[harmonic transition-state theory on rev-vdW-DF2] reaction HF* → F* + H* on Si-terminated PtSi(011) (axes b < a < c) precovered with 5.7 F per nm², 1.58 nm² cell (remark: this method missed its lab check on clean surfaces' barriers; the surface itself rearranges; the layer rearranges into a lower form than its reference; counts from the reactant's rearranged layer; the top may be too high, as its layer is in a higher form than the reactant's): 200 °C forward rate constant, log10(k/s⁻¹) = 1.0, 300 °C forward rate constant, log10(k/s⁻¹) = 2.9, 400 °C forward rate constant, log10(k/s⁻¹) = 4.2
[harmonic transition-state theory on r²SCAN+rVV10//rev-vdW-DF2] elementary step *CH₃CH(CH₂)NC(CH₃)NCH(CH₃)CH₃ → *CH₃CH(CH₂)NC(CH₂)NCH(CH₃)CH₃ + *H on the Ni/Si-terminated (010) facet of NiSi in the cell setting with b < a < c (remark: the same calculation in rev-vdW-DF2 missed its lab check on barriers): 200 °C forward rate constant, log10(k/s⁻¹) = 6.5, 300 °C forward rate constant, log10(k/s⁻¹) = 7.6, 400 °C forward rate constant, log10(k/s⁻¹) = 8.3
[r²SCAN+rVV10] α-cristobalite SiO₂(101) with a single-silanol density of 4.9 nm⁻², band of the antisymmetric C-H stretch of CH3 bonded to C (2 modes per cell) at the reacting site after the step O-H* + SiMe3(OEt) → O-SiMe2(OEt)* + CH4, 1.6 nm² cell (remark: such values missed their lab check in r2SCAN+rVV10; the product may have lower forms): intensity-weighted harmonic frequency ΣI_iω_i/ΣI_i = 3110 1/cm, 0→1 transition wavenumber (Morse oscillator estimate) = 2983 1/cm, harmonic wavenumber after deuteration (H → D) = 2303 1/cm
[r2SCAN] TiAl (space group P4/mmm), L10 structure, in tension along [101], other stresses relaxed (remark: not checked against measurements; run without spin, though a magnetic state lies lower at the highest stress): engineering strain corresponding to the ideal tensile strength = 13.8 %
[HISS] C_i near the a-HfO₂/a-InGaZn₄O₇ interface, 1.1 Å into the amorphous InGaZn4O7 from interface 2, bonded to 3 O at charge +4, bonded to 1 In + 2 O at charge 0 (remark: one site in one model; one charge is only metastable; not converged with the cell's size; an unsure charge correction; its depth differs with its charge; the same calculation in HSE06 missed its lab check): +4/+3 CTL referenced to the VBM of amorphous InGaZn₄O₇ = 4.95 eV
[LAK on r²SCAN geometries] α-Ga₂O₃:Si (R-3c) with Si_Ga on 3.12% of Ga sites, 1.3×10²¹ cm⁻³, periodic array of neutral dopants, at the undoped r2SCAN lattice, no spin-orbit coupling (remark: not checked against measurements): relative band velocity at EF (doped/undoped, with the dopant-array band-folding correction) = 0.99, spectral weight retained by the unfolded band at EF = 99 %, Si band character at EF = 0.8 %, projected weight of the undoped band on the atom to be replaced, at the Fermi surface = 1.7 %
[HSE06 on r²SCAN geometries] amorphous In-Zn-O with In:Zn = 5:1, O atom (bonded to 3 In and 1 Zn at 2.15 to 2.22 Å), defect-free, quenched sample 6 (remark: such values missed their lab check; a learned potential made the glass): nuclear quadrupole coupling constant C_Q of ¹⁷O = 1.04 MHz
[r2SCAN] HfAu₃ (space group Pmmn), with the a axis shorter than b (remark: not checked against measurements): open-sheet share of the Fermi surface area = 95 %, closed electron pocket share of the Fermi surface area = 5 %
[r²SCAN ΔSCF on r²SCAN+rVV10 geometries] hydroxylated (1̄11) surface of monoclinic HfO₂ with 2.3 terminal and 2.3 bridging OH groups per nm², C atom (in C16H40N4Ta; bonded to 3 H and C; one of 9 alike) of reacted Ta(NtBu)(NEt2)3 (turned into C16H40N4Ta (with H from the slab, on O)), coverage 0.57 per nm² (remark: its lab check passed, but had no case like this; other products may be lower): C 1s BE (vs. E_vac of the adsorbate-free surface, one-point calibration to experiment) = 289.84 eV
[HSE06 ΔSCF on r²SCAN geometries] amorphous In-Ga-O with In:Ga = 1:2, nearest metal to an H on metal at interstitial H (charge -1) (remark: not checked against measurements; a learned potential made the glass; some sites include a lasting rearrangement of the glass; most sites probably have a lower form): 1σ scatter in ΔEB(Ga 2p) over 22 sites where the atom is Ga = 0.23 eV, 1σ scatter in ΔEB(In 3d) over 10 sites where the atom is In = 0.34 eV
[optB88-vdW//rev-vdW-DF2] CHCHC adsorbed on the Ir(100) surface (remark: the same calculation in rev-vdW-DF2 missed its lab check): ΔEf [CH₄(g)/H₂(g) reference] = 2.69 eV
[r²SCAN on r²SCAN+rVV10 geometries] clean (101̄0) surface of wurtzite ZnO, surface O atom (bonded to Zn, and to W of the adsorbate; 2.0 Å above the adsorbate-free surface's top heavy atom) beside the adsorbed product of the step WF5* → WF4* + F* (earlier: WF6 dissociates at its bond to F), coverage 0.75 per nm² (remark: the product may have lower forms; less sure, as electrons probably drifted into a level that the hole pulls down): final-state Bader charge of O, including the core-hole charge = -0.62 e
[r²SCAN ΔSCF on r²SCAN+rVV10 geometries] clean Mo(110), C atom (in CH3Si; bonded to 3 H and Si) of reacted SiMeCl3 (split into CH3Si (on Mo) and 3 × Cl (on Mo)), coverage 0.89 per nm² (remark: not checked against measurements; other products may be lower): core-level C 1s binding-energy shift (relative to C bonded to 3 H and Si in gaseous SiMeCl3, after adding the adsorbate-free surface's work function) = -2.21 eV, initial-state part of the C 1s shift (relative to C bonded to 3 H and Si in gaseous SiMeCl3, after adding the adsorbate-free surface's work function) = 0.05 eV, final-state (screening) part of the C 1s shift (relative to C bonded to 3 H and Si in gaseous SiMeCl3, after adding the adsorbate-free surface's work function) = -2.26 eV
[r²SCAN molecular dynamics] β-Si₃N₄ (101̄0), starting from the bare surface, with 3 O in place of 2 N at 6.0 per nm², recoil ejection of SiO from the surface, kick along the outward normal to the group SiO as a whole with ligands that it shared with its neighbours, which has 3 Si-O and 1 O-Si bonds to the surface and whose Si lies 2.42 Å below the highest atom, 1.32 nm² cell at 0 K, one trajectory after a recoil of 29.02 eV: restoring force on SiO at 4.86 fs = 8.52 eV/Å, restoring force on SiO at 9.9 fs = 8.38 eV/Å, restoring force on SiO at 14.97 fs = 7.88 eV/Å, restoring force on SiO at 21.01 fs = 7.85 eV/Å, restoring force on SiO at 28.79 fs = 7.59 eV/Å, restoring force on SiO at 37.04 fs = 6.37 eV/Å
[r²SCAN+rVV10] Ru(0001)-(2×2) with 0.25 ML of O in hcp sites, F atom (bonded to C) of intact adsorbed CF, coverage 0.99 per nm² (remark: at best metastable, as a reacted form is lower): r(F-C) = 1.32 Å, vertical position with respect to the top non-H surface atom prior to adsorption = 1.5 Å
[RPBE on r²SCAN geometries] ZrSi₂ (space group Cmcm), Be diffusing by the vacancy mechanism, on Si's site, paired with a vacancy of Si, axes c < a < b (remark: not checked against measurements): vacancy–solute binding energy, positive for attraction = -0.24 eV
[r²SCAN+rVV10] (011̄2) surface of α-AlF₃ at its hexacoordinate site, top Al atom (originally bonded to 6 F) carrying 2 NH3, 1.92 nm² cell (remark: a state may be metastable): Bader charge on Al = 2.60 e, overall QTAIM (Bader) charge of the ligands = 0.10 e, outward atomic displacement of Al = 1.40 Å, smallest bond length linking the aluminum atom to the surface = 1.78 Å, residual coordination number of the Al atom to the surface = 3
[HSE06] 4H-SiC (space group P63mc), Ge on Si's site next to O on C's site, 4H polytype, charge +1, spin 1/2, on the hexagonal site of C and the quasi-cubic site of Si, about Cs symmetry, nucleus: Ge with 3 C at 1.93 Å, part of the defect and with the most spin (remark: the isotropic part lacks core polarization): principal HFCC A(⁷³Ge), smallest in magnitude = -172 MHz, intermediate-magnitude principal value of the ⁷³Ge hyperfine tensor = -172 MHz, ⁷³Ge principal hyperfine coupling constant (largest in magnitude) = -252 MHz
[r²SCAN ΔSCF on r²SCAN+rVV10 geometries] bare W(110), surface W atom (bonded to 10 W, and to 2 C of the adsorbate; 0.1 Å above the adsorbate-free surface's top heavy atom) beside intact adsorbed Ru(EtCp)2, coverage 0.88 per nm² (remark: its lab check passed, but had no case like this; partly dissociated, with a bond stretched by over 18%): EB(W 4f7/2) − EB(substrate W 4f7/2) = -0.20 eV, initial-state contribution to the W 4f7/2 core-level shift relative to the substrate peak = -0.07 eV
[rev-vdW-DF2] CHCHCHCHCHCCHCH adsorbed on Al/Cu-terminated η2-CuAl(001) (axes b < c < a): d(C_ads–Al_surf), shortest = 1.99 Å, d(C_ads–Cu_surf), shortest = 2.06 Å, d_max(C-C) within the adsorbate = 1.47 Å
[r²SCAN+rVV10] clean (010) surface of the β polymorph of Ga₂O₃, band of the antisymmetric Ga-N stretch of N bonded to two C and two Ga (mixed with the skeletal bend at N bonded to two C and two Ga; skeletal bend at Ga bonded to N and three O; one mode per cell) at the reacting site after the step SiMe3(NMe2) → SiMe3* + NMe2*, 1.4 nm² cell (remark: not checked against measurements; the product may have lower forms): out-of-plane IR intensity per cell = 3.4 km/mol
[transition-state theory on rev-vdW-DF2//r²SCAN+rVV10] clean α-Al₂O₃(0001) surface, reaction BCl3 → BCl2* + Cl* (dissociative adsorption), 1.37 nm² cell (remark: r2SCAN+rVV10 missed its lab check on barriers): log k (base 10, s⁻¹) referenced to the adsorbed state, T = 100 °C = 11.9
[r²SCAN+rVV10] amorphous-phase MgSiO₃, one triplet O2 molecule, at one cell's bottleneck, in a ring of 4 Mg, 2 Si and 6 O atoms, centred 1.98 Å from the nearest atom of the undisturbed glass, closest contact O to Mg 2.11 Å (remark: a learned potential made the glass; bonds of the glass change; the search can miss sites where the gas takes an electron or reacts; counted from a lower form of the glass; the gas is partly an ion, which semilocal DFT favours): length of the jump through the saddle point = 2.7 Å, maximum net displacement of a glass atom in the jump over the barrier = 1.1 Å, energy barrier for that single jump from its higher-energy side at coarser settings = 0.11 eV, diffusion barrier of that individual hop from its more stable site, with coarser settings = 1.12 eV
[HISS] V_N–H pair near the Si₃N₄/GaN heterointerface on the polar faces, 1.4 Å into the amorphous Si3N4 from interface 2, the N face, (000-1), of GaN against Si3N4 (remark: one site in one model; the passivant doesn't stay bonded at the defect; its depth differs with its charge; not checked against measurements): energy change upon passivation, with atoms supplied by or released as H₂ molecules and the Fermi energy at the center of the GaN bandgap (negative when exothermic) = -2.06 eV